DFT results

Calculations on a germanium-on-silicon substitution complexed with a carbon-on-nitrogen substitution in beta-Si$_{3}$N$_{4}$ (charge 0, spin 1/2, on the N site with 3 Si at a mean 1.73 Å, about Cs symmetry, nucleus: Ge with 3 N at 1.82 Å and 1 C at 1.86 Å, part of the defect, 1.86 Å from the atom with the most spin) with DD-PBE0 on HSE06 geometries yield a ⁷³Ge quadrupolar coupling constant of 40.0 MHz and a Voronoi spin population of the atom of 0.008 electrons. Calculations on a germanium-site vacancy in α-quartz GeO$_{2}$ (charge -1, spin 1/2, about C1 symmetry, nucleus: Ge with 4 O at 1.73 to 1.74 Å, 4.42 Å from the atom with the most spin) with HSE06 (remark: this charge is never the stable one; the sign means little, as η is near 1) yield a ⁷³Ge quadrupolar coupling constant of 8.01 MHz and an asymmetry parameter η of 0.99. With DD-PBE0 on HSE06 geometries, we obtain for a germanium-on-hafnium substitution in ordered Hf$_{0.5}$Zr$_{0.5}$O$_{2}$ [Pc] (polar orthorhombic phase, Hf and Zr in alternate (001) planes, charge +1, spin 1/2, about C1 symmetry, nucleus: Ge with 6 O at 1.89 to 1.98 Å, part of the defect, 1.89 Å from the atom with the most spin) a ⁷³Ge quadrupolar coupling constant of -15.6 MHz and a Voronoi spin population of the atom of -0.012 electrons. Calculations on Ge on Ga's site next to a vacancy of Ga in beta-Ga2O3 [C2/m] (charge -1, spin 1/2, on the Ga site with 4 O at a mean 1.84 Å and the Ga site with 4 O at a mean 1.84 Å, about Cs symmetry, nucleus: Ge with 6 O at 1.84 to 1.95 Å, part of the defect, 3.82 Å from the atom with the most spin) with PBEsol on HSE06 geometries (remark: this charge is never the stable one) yield a ⁷³Ge quadrupolar coupling constant of 38.8 MHz and a Voronoi spin population of the atom of -0.001 electrons. Calculations on a gallium-site vacancy complexed with a germanium-on-gallium substitution in GaN (charge +1, spin 3/2, about C1 symmetry, nucleus: Ge with 4 N at 1.81 to 1.90 Å, part of the defect, 5.13 Å from the atom with the most spin) with r2SCAN on HSE06 geometries (remark: the ground state is unsure) yield a ⁷³Ge quadrupolar coupling constant of 29.0 MHz and a Voronoi spin population of the atom of -0.002 electrons. With DD-PBE0 on HSE06 geometries, we obtain for an oxygen interstitial complexed with a germanium-on-silicon substitution in quartz (SiO$_{2}$) [P3$_{2}$21] (charge +1, spin 1/2, about C1 symmetry, nucleus: Ge with 4 O at 1.69 to 1.93 Å, part of the defect, 1.93 Å from the atom with the most spin) a ⁷³Ge quadrupolar coupling constant of -98.1 MHz and a Voronoi spin population of the atom of -0.003 electrons.